Computed values

Compound, Symmetry, Case, Method, Remark, Result
cubic HfPbO₃, -, -, an optimally tuned hybrid (PBE-based), -, tuned share of exact exchange at short range 20.7 %; spread of the Wannier function that it's tuned on 2.72 Å²
CaInN, P4/nmm, -, DFT-r2SCAN, -, shear modulus 49 GPa; Young's modulus 122 GPa
ScSiTe₃, P3̄1m, -, DFT-HSE06, -, calculated band gap 1.2 eV
SnTe2, P-3m1, (01-12) surface, vdW-DF3-opt2, -, work function 5.0 eV
Pd₂Zr₄O, Fd3̄m, (210) surface, DFT-PBEsol, -, surface energy 2.0 J/m2
Mo₂La₂C₃, C2/m, -, DFT-r2SCAN, -, density 7.26 g/cm³; energy above competing phases 22 meV/atom; cohesive energy 6.26 eV/atom; states at Fermi level 0.32 per eV per atom
CuTb₂KS₄, Cmcm, -, DFT-r2SCAN, 4f levels left out, calculated band gap 1.2 eV
ZnHf₃N, Cmcm, (130) surface, r²SCAN+rVV10, -, work function 4.0 eV
Ni₅Fe₇, Cmmm, (041) surface, DFT-r2SCAN, -, work function 4.6 eV
AlZn₃Sc₄, R3̄m, -, DFT-r2SCAN, -, elongation of the equilibrium shape 1.01; flatness of the equilibrium shape 1; mean surface energy of the equilibrium shape 1.51 J/m²; formation energy of a 5 nm particle -0.208 eV per atom; sphericity of the equilibrium shape 0.96
GdLiTe₂, P3m1, (011̄1) surface, DFT-r2SCAN, may be polar, surface energy 0.4 J/m2
Ag6HgIn, Amm2, -, DFT-r2SCAN, -, formation energy 0.0 eV/atom